[HISS] Fe3RhPt2 [P3m1], on the lattice of Ru3RhPt2 (remark: doubtful: the cell isn't fully relaxed): calculated band gap Eg = 0.00 eV
[WC] NiAuCu3In [P-6m2]: calculated band gap Eg = 0.00 eV
[HSE06+D3(BJ)] Mo2WSnS8 [Amm2]: calculated band gap Eg = 0.00 eV
[DFT-PBEsol] PtNi9 [No. 187], NSP calculation (remark: doubtful: the average over energy may be far from the value at the Fermi level itself, and can even change the other way): electronic density of states near the Fermi level (within about 0.2 eV) = 3.392 states/eV per atom
[DFT (r2SCAN)] FeNi4 [No. 87]: atomic volume = 10.8 Å³ per atom
[SevenNet-l3i5 (machine-learned potential)] HfGeS4 [I41/a]: lowest optical-branch frequency at the BZ center (negative for an imaginary mode) = 71.46 cm^-1
[PET-OMat-S (machine-learned potential)] SnMn2SeS2 [No. 12] (remark: not the ground state; without LO-TO splitting): top zone-centre optical mode = 330 cm^-1
[DFT (r2SCAN)] NaBiSTe [No. 160]: atomic volume = 28.2 Å³ per atom